Calculations on V_As (q = 0) (site 2 of 7) in monoclinic In2Ga2Al3As7 (space group No. 8) (56-atom supercell, referenced to the pure elements) with PET-OMat-S (machine-learned potential) yield a formation enthalpy of 1.8 eV.